DFT results

Compound  Symmetry  Case  Method  Remark  Energy relative to the ferromagnetic start [meV per Mn atom]
MnSb2Se4  C2/m  spins alternating (001) planes  optB88-vdW  doubtful: it includes the strain energy of another functional's geometry  -6.63